Crystal	Symmetry	Case	Theory	Remark	⁹¹Zr anisotropic hyperfine coupling constant b (A∥ = a + 2b) [MHz]
HfO4Zr	Pc, No. 7	Al–F complex (Al_Hf–F_O), polar orthorhombic phase, Hf and Zr in alternate (001) planes, charge +1, spin 1/2, on the O site with 2 Hf and 1 Zr at a mean 2.11 Å, about C1 symmetry, nucleus: Zr with 7 O at 2.02 to 2.43 Å, 2.43 Å from the atom with the most spin	DD-PBE0 on HSE06 geometries	a lower, rearranged state exists; the isotropic part lacks core polarization	0.35
monoclinic ZrO2	P21/c	Al on Zr's site next to interstitial H, charge -1, spin 1/2, about C1 symmetry, nucleus: Zr with 7 O at 2.03 to 2.31 Å, 3.92 Å from the atom with the most spin	PBEsol on HSE06 geometries	hardly checked against measurements for such a metal; this charge is never the stable one; the orbital term is left out, and may be large; the isotropic part lacks core polarization	1.34